Calculated properties

Within r²SCAN, Fe migration by the vacancy mechanism in ScAl in Pm-3m (on Sc's site, paired with a vacancy of Sc) is found to have an iron Bader net charge in the minimum-energy state of -1.24 e, a magnetic moment of Fe in the lowest-energy state of 2.49 Bohr magnetons, a relaxation volume in the lowest-energy state of -21.0 Å3, a shortest Fe-Al distance in the lowest-energy state of 2.61 angstrom and a shortest Fe-Sc distance in the lowest-energy state of 3.32 angstrom. Within r²SCAN, an O atom (bonded to 2 In and 1 Zn; 3.12 Å from the defect) at an O vacancy with one H 2.2 Å away (charge -1; as H on metal; the missing O was bonded to 1 In and 3 Zn; the metals nearest to the vacant site are Zn at 1.5 Å, In at 1.9 Å, Zn at 2.4 Å, Zn at 2.5 Å and Zn at 3.7 Å) in amorphous mixed oxide of indium, gallium and zinc in the atomic proportions 2:1:2 (remark: not checked against measurements; a learned potential made the glass; metals trap two of the electrons, and in HSE06 such forms are almost never as stable as charge +1; without the cell's charged background, about 0.2 eV higher per unit of positive charge; with the core hole its sign may differ) is found to have an initial-state O 1s binding energy relative to the average for oxygen in the defect-free film of -0.48 eV and an initial-state oxygen 1s core-electron binding energy minus that of the same atom without the defect of 0.00 eV. The etch step (*N)2(*NH)Si(CF3) + HF(g) → (*N)2(*NH)SiF + CHF3(g) (HF replacing CF3) on NH2/NH-terminated β-Si3N4(0001) (6.0 NH2/nm², 6.0 NH/nm²) (A_cell = 1.50 nm²) was studied in r2SCAN+rVV10 (remark: this method missed its lab check on barriers; a higher saddle may lie on the way; a lower path may exist), where its barrier height ΔE‡ above the adsorbed pre-reaction complex equals 2.70 eV, its transition-state energy relative to the separated reactants equals 1.93 eV and its backward activation energy E_a,b (adsorbed products as reference) equals 4.00 eV. An O atom (neighbours Zn at 1.94 Å (which has 4 O), Zn at 1.95 Å (4 O), Zn at 1.97 Å (3 O), Zn at 2.01 Å (3 O); 2.65 Å from the defect) at an O vacancy (charge 0; the missing O was bonded to 4 Zn; nearest metals Zn at 1.5 Å, Zn at 1.8 Å, Zn at 2.0 Å, Zn at 2.4 Å and Zn at 3.2 Å) in amorphous In-Zn-O with In:Zn = 1:5 (broadening = 1 eV, energy calibrated to expt. ZnO peak) was studied in LAK with a full core hole on r2SCAN geometries (remark: not checked against measurements; a learned potential made the glass), where its O K-edge XAS cross section at the maximum of the sole peak equals 1.08 Mb. The band of the skeletal bend at C bonded to three C and Ru (the lower in wavenumber of 2 such; one mode per cell) at the reacting site after the step O-H* + Ru(EtCp)2 → O-Ru(EtCp)* + EtCpH on hydroxylated α-Al2O3(0001), with 15.3 bridging OH per nm² (1.4 nm² cell) was studied in r2SCAN+rVV10 (remark: such values missed their lab check in r2SCAN+rVV10; the product may have lower forms), where its ω_harm equals 591 cm^-1. Within rev-vdW-DF2, the band of the antisymmetric W-C stretch of C bonded to O, Ru and three W (one mode per cell) at the reacting site after the step Ru(dmbd)(CO)3 → Ru(dmbd)(CO)2* + CO* (dmbd = 2,3-dimethylbutadiene) on bare (110)-oriented W (1.1 nm² per periodic cell) (remark: such values missed their lab check in r2SCAN+rVV10; the product may have lower forms) is found to have an ω_harm of 456 cm^-1. The complex formed by a Li atom occupying a Ga lattice site and a Be interstitial in wurtzite gallium nitride in P63mc, no. 186 (net magnetization 1 μB (q = +1), 0 μB (q = 0)) was studied in DD-r2SCAN (remark: it has rearranged away from the named sites; the same atoms are lower as another defect; from an extrapolated curve; such barriers missed their lab check, and real ones can be far lower), where its Marcus electron-capture barrier, q = +1 equals 2.32 eV, its classical thermal barrier for hole capture from the 1D configuration-coordinate model, starting charge state 0 equals 0.01 eV and its Marcus barrier height for hole trapping at the defect with charge 0 equals 0.01 eV. Within RPBE//r2SCAN+rVV10, the etch step ClF3(g) → ClF (near the surface, with no covalent bond to it) + F (held as an anion, near the surface but with no covalent bond to it) + F (on the site's own Si), with the surface's Si-Si parted (the first reaction of ClF3 near the Si-Si dimer bond of (*Si)2(*SiCl)SiCl) on Si(100)-(2×1), with one Cl on each dimer atom (1.18 nm² cell) (remark: not checked against measurements; the path was followed in a higher electronic state) is found to have a reaction energy ΔE_r (product relative to isolated reactants) of 0.02 eV. Within RPBE, In migration along a Σ3 [1-10](112) symmetric tilt boundary of bcc-Mo (remark: the same calculation in r2SCAN missed its lab check) is found to have an E(substitutional In) − E(most stable In state there) of 0.00 eV and a relative energy of the substitutional In–vacancy pair on Mo sites, referenced to the most stable In state there of 1.93 eV. Within PBEsol on r2SCAN geometries, Cd on Pd's site in Pd2Si in P-62m (the lowest of the inequivalent sites) (remark: not checked against measurements) is found to have a Cd impurity formation energy, referenced to bulk Cd and bulk Pd of 1.07 eV. Ti diffusion along the (11-24)[1-100] symmetric tilt grain boundary in hcp Ru was studied in GGA-PBEsol (remark: the same calculation in r2SCAN missed its lab check), where its energy change on segregation from the lowest-energy site in bulk Ru (negative if energetically favourable) equals -0.43 eV. Si• with Ge, O and Si back bonds near the interface of HfO2/SiO2 on Si0.5Ge0.5(001) coherently strained to Si (0.7 Å into the Si0.5Ge0.5 from interface 1, the upper (001) face of Si0.5Ge0.5 against SiO2, total charge 0, reaction: Si• + HCl → Si-Cl + H) was studied in r²SCAN (remark: one path at one site in one model; not checked against measurements), where its reaction energy referenced to isolated reactants, with the products fully separated equals 0.62 eV. a single In vacancy near where Al2O3 meets the As-terminated (001) face of In0.5Ga0.5As (2.3 Å into In0.5Ga0.5As from interface 2, lower As-terminated (001) In0.5Ga0.5As against Al2O3, site bonded to 4 As) was studied in HSE06 (remark: one site in one model; a metastable level; the defect moves or rebonds away from this site; includes a wider rearrangement of the stack; this method missed its lab check; includes rebonding), where its vertical charge transition level above the In0.5Ga0.5As VBM (charge -2 → -1) equals 0.14 eV, its reorganization energy in the final charge state, q = -2 → -1 equals 0.30 eV and its mass-weighted distortion ΔQ (-1/-2) equals 29.4 amu^½ Å. cerium-doped Hf0.5Zr0.5O2, monoclinic P21/c polymorph, 12.5% cation-site doping (Hf14Zr14Ce4O64 SQS supercell, one configuration, matched to the polar phase's (001) plane at -2% biaxial strain, own lowest-energy orientation) was studied in r2SCAN+rVV10 (remark: not checked against measurements; the monoclinic phase is strongly distorted), where its energy above the polar Pca2_1 film equals -3.2 meV per formula unit. Within rev-vdW-DF2, the reaction CH3CH2OH* + F* → CH3CH2O* + HF* on Rh(111) precovered with 9.9 F per nm² (1.01 nm² cell) is found to have an O-H bond length in the transition state (breaking bond) of 1.51 angstrom, a length of the forming H-F bond in the transition state of 1.00 angstrom, an absolute value of the transition-state imaginary frequency, frozen slab of 101 cm^-1, a q_Bader(ads) at the TS of -0.25 e and a ZPE correction to E_a,fwd of -0.07 eV. Within HSE06, Fe on Ge's site in rutile GeO2 in P42/mnm (charge -1, spin 5/2, about D2h symmetry, nucleus: O with 3 Ge at 1.87 to 1.90 Å, 4.44 Å from the atom with the most spin, mean of 8 alike) is found to have an oxygen-17 hyperfine interaction tensor eigenvalue closest to zero of -0.13 MHz, an intermediate-magnitude principal value of the ¹⁷O hyperfine tensor of -0.15 MHz, a ¹⁷O A-tensor eigenvalue of largest magnitude of -0.85 MHz and a core contribution to the ¹⁷O Fermi contact term of 0.09 MHz.